Simulation summary

According to r2SCAN, Ni4SiHf3 (Pm) has a formation energy from the elements of -0.48 eV per atom.

According to LAK, a two-dimensional crystal of InSe has an IP of 6.18 eV.

According to PBEsol, InAlN2 (R3m) (remark: without LO-TO splitting) has a top zone-centre optical mode of 717 1/cm.

At the PBEsol level, CoNi3Cu2Sn2 (Pm) (+2.4% biaxial strain in the (010) plane) shows a first-shell Sn bond distance (max.) of 2.760 Å and a strain component in the direction normal to (010) of -2.068 %.

As measured, NbN (phase not stated) has a formation enthalpy of -56.2 kcal/mol (298 K). According to PET-OMAD-S (machine-learned potential), NbN (P-62m) has a formation energy from the elements of -1.29 eV per atom.

At the PET-OMat-S (machine-learned potential) level, TiNbCu3 (I4mm) shows a shear modulus (VRH average) of 38.34 GPa, a Young's modulus E in the Hill approximation of 105.7 GPa, an elastic constant C11 of 158.5 GPa, an elastic constant C12 of 147.1 GPa, an elastic constant C13 of 124.1 GPa and an elastic constant C33 of 198.6 GPa.

According to PET-OMat-S (machine-learned potential), Ni3In2 (R-3m) has a formation energy from the elements of -0.13 eV per atom.

In the lab, La2Ti2O7 (monoclinic perovskite, P21) shows a band gap of 3.8 eV. At the TPSS level, orthorhombic La2Ti2O7 (Cmc21) shows a calculated band gap E_g of 3.04 eV.

At the PET-OMat-S+D3(BJ) (machine-learned potential) level, Ba4Hf3ZrS12 (P-1) (uniaxially strained by -3% along [001]) shows a volume of 24.0 A^3/atom.

At the SevenNet-l3i5 (machine-learned potential) level, Sr5Zn4Al (P4/mmm) shows a volume of 30.4 A^3/atom.

At the r2SCAN level, WHf2TiS5Se3 (Pm) shows an average DOS within approximately ±0.4 eV of the Fermi level of 0.329 states/eV per atom.

At the rigid-ion Morse (force field) level, SnGe3O8 (C2/m) ((001)-plane biaxial strain: -0.5%) shows a volume of 9.9 A^3/atom.